Computed values

Q: What does harmonic transition-state theory on rev-vdW-DF2 give for the reaction Ru(CH2CHCHCH2)(PhEt)* → Ru(PhEt)* + CH2CHCHCH2* on Ru(10-15) precovered with 11.8 H per nm² (1.69 nm² cell, PhEt: ethylbenzene) (remark: this method missed its lab check on clean surfaces' barriers; may be too fast, as any rise to the separated fragments isn't counted)?
A: The log10 γ (reaction probability per gas-phase collision with the surface, no blocking by the layer, 300 °C) is 0.0.

Q: What does harmonic transition-state theory on rev-vdW-DF2 give for N$_{2}$H$_{4}$* → NH$_{2}$NH* + H* on acac-precovered Rh(211) (1.7 acac/nm²) (1.78 nm² cell, acac: acetylacetonate) (remark: this method missed its lab check on clean surfaces' barriers; any barrier to entering the layer is left out)?
A: The log10 γ (reaction probability per gas-phase collision with the surface, no blocking by the layer, 300 °C) is 0.0.